gaseous MoOFCl, name: chlorofluorooxomolybdenum by binary-encounter-Bethe (BEB) theory on Hartree-Fock orbitals with an ωB97M-V threshold (remark: not checked against measurements; Hartree-Fock's electronic state may differ from DFT's) → total electron-impact ionization cross section at 10 eV 0.00730 Å², total electron-impact ionization cross section at 12 eV 0.120 Å², total electron-impact ionization cross section at 15 eV 0.691 Å², total electron-impact ionization cross section at 20 eV 2.43 Å², total electron-impact ionization cross section at 30 eV 5.26 Å², total electron-impact ionization cross section at 50 eV 7.85 Å²
Br-doped 2H-MoSe2 (P63/mmc) with 1.56% of Se sites substituted (5.0×10²⁰ cm⁻³), bulk layered crystal, periodic array of neutral dopants, at the undoped r2SCAN+rVV10 lattice, no spin-orbit coupling by TASK on r2SCAN+rVV10 geometries (remark: not checked against measurements; its carriers are neither clearly free nor bound) → total magnetic moment per dopant 0.97 μB, local spin moment m_Br 0.03 μB, magnetic moment on the ligands of Br 0.96 μB
low-density amorphous InGaZnO4 (5.53 g/cm³), O atom (neighbours Zn at 1.88 Å (which has 2 O), Zn at 1.90 Å (4 O), In at 2.14 Å (5 O); 3.37 Å from the defect) at an O vacancy holding one H (charge 0; as H on metal; the missing O was bonded to 2 In, 1 Ga and 1 Zn; nearest metals Zn at 1.6 Å, In at 2.1 Å, In at 2.7 Å, Ga at 3.2 Å and Zn at 3.5 Å) by r2SCAN (remark: a learned potential made the glass; this form is never the stable one in HSE06) → site-projected s spin magnetisation (PAW sphere) 0.004 electrons, on-site p spin magnetisation within the PAW radius 0.051 electrons
β-Si3N4(0001) surface with 6.0 NH2 and 6.0 NH groups per nm², O atom (bonded to N of the surface; accepting 2 H bonds from N) of adsorbed atomic O, coverage 0.67 per nm² by PBEsol ΔSCF on r2SCAN+rVV10 geometries (remark: not checked against measurements; at best metastable, as a reacted form is lower) → XPS chemical shift of O 1s vs. O bonded to 2 H in H2O(g) -5.28 eV